Calculated properties

ZrNbC2 (R-3m) | hybrid DFT (HSE06) | electronic DOS in a window of about ±0.2 eV centered on the Fermi energy 0.267 states/eV per atom | Fermi-surface average of vF 7.670 10⁵ m/s